First-principles data

| Crystal | Space group | Case | Method | Remark | Result |
|---|---|---|---|---|---|
| Pt3Co7 | Amm2 | - | DFT-r2SCAN | doubtful: it includes the strain energy of another functional's geometry | formation energy from the elements -0.07 eV atom⁻¹ |
| Mn3Si2 | R-3m | - | DFT-r2SCAN | - | magnetic moment 1.03 μ_B/atom |
| Pd2B | Pnnm | - | AM05 | - | DOS near E_F (about ±0.2 eV) 0.279 states/eV per atom |
| MnSb4Se7 | C2/m | spiral order, spins rotating in 120° steps | LDA+U | - | maximum local spin moment 4.438 μ_B |